DFT-r2SCAN predicts that CaZn₂Ge₂ (Fmmm, No. 69) has a density of 5.477 g/cm³, a mean distance to the nearest neighbour of 2.662 Å and a mean distance from Ge to its 5 nearest neighbours of 2.535 Å.
DFT-r2SCAN predicts that MnCo (Pm3̄m, No. 221) (under biaxial strain of +2.4% in the (110) plane) has a density of 7.987 g/cm³, a mean distance to the nearest neighbour of 2.455 Å, a shortest distance from Co to its first shell of neighbours of 2.455 Å, a longest distance from Co to its first shell of neighbours of 2.520 Å and a strain normal to the (110) plane of -1.556 %.